Calculated properties

When NbMoS4 (space group R3m) is calculated with PBE+D3(BJ), the ΔE_f is -1.08 eV atom⁻¹.

We ran GGA-PBEsol on RePC (space group Pmm2) (remark: doubtful: it includes the strain energy of another functional's geometry) and found that its ΔE_f is 0.71 eV atom⁻¹.

When SnSi5C6 (space group P3m1) is calculated with GGA-PBE, the ΔE_f is 0.00 eV atom⁻¹.

When SnSiO4 (space group C2) is calculated with PW91 (remark: doubtful: it includes the strain energy of another functional's geometry), the ΔE_f is -2.03 eV atom⁻¹.

We ran LDA on TaWTe4 (space group P-6m2) and found that its ΔE_f is -0.23 eV atom⁻¹.

When NbTiCo4 (space group F-43m) is calculated with GGA-PBEsol, the ΔE_f is -0.28 eV atom⁻¹.

We ran LDA on VNbCN (space group Pmm2) and found that its ΔE_f is -0.87 eV atom⁻¹.

When IrPt2Te6 (space group C2/m) is calculated with GGA-PBE, the ΔE_f is -0.38 eV atom⁻¹.

We ran PET-OMat-S (machine-learned potential) on Sc3B5N8 (space group C2) and found that its ΔE_f is -1.14 eV atom⁻¹.

When NbWO4 (space group Cmmm) is calculated with GGA-PBE, the ΔE_f is -2.16 eV atom⁻¹.

We ran GGA-PBEsol on AuBiTe2 (space group P3m1) and found that its ΔE_f is 0.06 eV atom⁻¹.

We ran r²SCAN on Hf3Ti5Si8 (space group Pmm2) and found that its ΔE_f is -0.49 eV atom⁻¹.

We ran PET-OMat-S (machine-learned potential) on Au3Se2 (space group P4mm) and found that its ΔE_f is 0.20 eV atom⁻¹.

We ran PET-OMat-S (machine-learned potential) on Hf2Zr5N7 (space group C2/m) and found that its ΔE_f is -1.82 eV atom⁻¹.

When TiTa2Nb5C4 (space group P3m1) is calculated with GGA-PBE (remark: doubtful: it includes the strain energy of another functional's geometry), the ΔE_f is -0.57 eV atom⁻¹.

We ran rev-vdW-DF2 on PtGe3S2Se2 (space group Imm2) and found that its ΔE_f is -0.20 eV atom⁻¹.

We ran rev-vdW-DF2 on Sn4C3Ge (space group P3m1) and found that its ΔE_f is 0.75 eV atom⁻¹.

When NaS (sodium disulfide) (space group P63/mmc) is calculated with SevenNet-l3i5 (machine-learned potential), the ΔE_f is -0.31 eV atom⁻¹. As measured, Na2S2 (P-62m) has a formation enthalpy of -412.1 kJ/mol.

When Zr5AuSn3 (space group P63/mcm) is calculated with SevenNet-l3i5 (machine-learned potential), the ΔE_f is -0.58 eV atom⁻¹.

We ran r2SCAN+rVV10 on Ta3SbS10 (space group P4mm) (remark: doubtful: it includes the strain energy of another functional's geometry) and found that its ΔE_f is -0.37 eV atom⁻¹.

When Ga2Al4NAs5 (space group P3m1) is calculated with PET-MAD-S 1.6 (machine-learned potential), the ΔE_f is -0.44 eV atom⁻¹.

We ran LDA on BaSrZrSnO6 (space group Pmmm) and found that its ΔE_f is -3.16 eV atom⁻¹.

When Ir2Cu3Al3 (space group P-6m2) is calculated with GGA-PBEsol, the ΔE_f is -0.32 eV atom⁻¹.

We ran WC on BaSrF2I2 (space group R-3m) (remark: doubtful: it includes the strain energy of another functional's geometry) and found that its ΔE_f is -2.67 eV atom⁻¹.

When Mg4HfTiO8 (space group P2221) is calculated with r²SCAN, the ΔE_f is -3.29 eV atom⁻¹.

We ran GGA-PBEsol on PtAu (space group Pm-3m) and found that its ΔE_f is 0.13 eV atom⁻¹.

When CsKClI (space group R3m) is calculated with WC (remark: doubtful: it includes the strain energy of another functional's geometry), the ΔE_f is -1.81 eV atom⁻¹.

We ran SevenNet-l3i5 (machine-learned potential) on MnCoIr (space group Imma) (remark: not the ground state) and found that its ΔE_f is 0.22 eV atom⁻¹.

We ran PBE+D3 on CdZnSe2 (space group P3m1) (remark: doubtful: it includes the strain energy of another functional's geometry) and found that its ΔE_f is -0.62 eV atom⁻¹.

When InGaS2 (space group P3m1) is calculated with r2SCAN+D3(BJ), the ΔE_f is -0.75 eV atom⁻¹.

When AgCuCl2 (space group P3m1) is calculated with SevenNet-l3i5+D3(BJ) (machine-learned potential), the ΔE_f is -0.41 eV atom⁻¹.

We ran MACE-MPA-0 (machine-learned potential) on TiSSe (space group P-3m1) (remark: doubtful: it includes the strain energy of another functional's geometry) and found that its ΔE_f is -1.07 eV atom⁻¹.